DFT results

| formula | system | theory | remark | interlayer gap Δz between the interfacial atomic planes [Å] | potential step ΔV (upper minus lower vacuum) [mV] | in-plane rigid-layer mode frequency [cm⁻¹] | rigid-layer breathing mode frequency [cm⁻¹] | VB splitting at K (top two bands) [meV] | ⟨φ⟩_top − ⟨φ⟩_bottom (layer averages of the electrostatic potential at the atoms) [mV] |
|---|---|---|---|---|---|---|---|---|---|
| 2L WSSe (SeWS–SWSe, AbA BcB stacking) | vertical pressure P_z = 2 GPa, site labels in bottom-up order, uppercase anions | LDA | not checked against measurements | 2.709 | -130.1 | 23.8 | 38.9 | 143 | -128.3 |